Compound; Case; Method; Remark; ¹⁷O C_Q [MHz]
amorphous Ga-Zn oxide (Ga:Zn = 1:5); O atom (bonded to 3 Zn at 1.84 to 1.92 Å), defect-free, quenched sample 4; LAK on r2SCAN geometries; "such values missed their lab check; a learned potential made the glass"; 3.02